{"compound": "orthorhombic Ga₂AlNAs₂", "space_group": "Imm2", "system": "(010)-oriented surface, t_film = 3.8 Å", "method": "PBE", "electron affinity [eV]": 3.76}
{"compound": "orthorhombic ordered Sc₀.₆Al₀.₄N", "space_group": "Immm", "system": "(010)-oriented surface, t_film = 6.6 Å", "method": "PBEsol", "electron affinity [eV]": 3.08}
{"compound": "MgTe", "system": "(101̄0) slab, t ≈ 7 Å, outermost Te atoms replaced with Se", "method": "PBEsol+D4", "electron affinity [eV]": 4.05}
{"compound": "SiCO4", "space_group": "C2221", "system": "(110) surface, 4.5 Å film", "method": "RPBE", "electron affinity [eV]": 1.41}
{"compound": "cinnabar-type CdTe", "space_group": "P3221", "system": "(10-10) surface, 9.3 Å film", "method": "PBEsol", "electron affinity [eV]": 4.39, "experiment": "CdTe (zinc blende, F-43m): electron affinity = 4.3 eV"}
{"compound": "CdSb", "space_group": "Pbca", "system": "(010) surface, 12.2 Å film", "method": "PBE+D3(BJ)", "electron affinity [eV]": 3.83}
{"compound": "TiO₂", "system": "(101) slab, t ≈ 10 Å, outermost O atoms replaced with S", "method": "LDA", "electron affinity [eV]": 5.80}
{"compound": "trigonal MoSeTe", "space_group": "P3̄m1", "system": "ultrathin sheet, 1L", "method": "PBEsol", "remark": "doubtful", "electron affinity [eV]": 3.58}